compound & symmetry & system & functional & remark & result \\
\hline
ZnIn2SnO6 & R3 & +1.2% uniaxial strain along [0001] & r2SCAN & - & calculated min. direct gap 1.931 eV \\
ZrGe5N8 & R-3m & - & r2SCAN & - & lowest ω$_{opt}$(Γ) (< 0 if imaginary) 86.08 cm-1; Tr(κ$_{L}$)/3 at 300 K 9.665 W/mK; κ$_{L}$ (⊥ c, 300 K) 9.196 W/mK; isotropic average of the lattice thermal conductivity tensor at 300 K in the absence of isotopic disorder 9.903 W/mK \\
SrAg2S2 & I4/mmm & - & HSE06 & - & E$_{form}$ -0.9 eV atom⁻¹ \\
magnesium molybdenum sulfide MgMoS$_{4}$ & P2/c, no. 13 & - & r2SCAN & without LO-TO splitting & highest phonon wavenumber at q = 0 (without LO–TO splitting) 446 cm-1 \\
Cu-In compound Cu$_{3}$In & Pm$\bar{3}$m, no. 221 & lattice parameters set to Ag$_{3}$In values & PBEsol & - & lowest ω$_{opt}$(Γ) (< 0 if imaginary) -46.67 cm-1 \\
Nb-Rh-Al compound NbRhAl$_{2}$ & P4/mmm, no. 123 & - & revTPSS & - & D(E) averaged from about 0.2 eV below to about 0.2 eV above E$_{F}$ 0.386 states/eV per atom \\
MoSSe & P2$_{1}$/m, no. 11 & lattice parameters set to ZrSSe values & r2SCAN+rVV10 & - & lowest ω$_{opt}$(Γ) (< 0 if imaginary) 55.56 cm-1 \\
NiGa2S4 & C2/m & - & BEEF-vdW & - & average volume per atom 21 Å^3/atom \\
Sc2CS & R3m & +1% biaxial strain in the (0001) plane & SevenNet-0 (machine-learned potential) & - & strain energy per atom 2.277 meV/atom; mean in-plane stress (negative in compression) 2.353 GPa \\
BaSnTe2 & P4/mmm & - & PBEsol & doubtful: the cell and its end members may not have kept one structure & excess enthalpy over a mechanical mixture of Fm$\bar{3}$m SnTe and Fm$\bar{3}$m BaTe 104.7 meV/atom \\
yttrium tantalum oxide Y$_{3}$TaO$_{7}$ & Cmcm, no. 63 & - & PBEsol & - & E$_{form}$ -3.5 eV atom⁻¹ \\
B4 MgSe & - & biaxial ε$_{∥}$ = +1.2%, (11$\bar{2}$0) plane & r2SCAN & without LO-TO splitting & highest phonon wavenumber at q = 0 (without LO–TO splitting) 297 cm-1 \\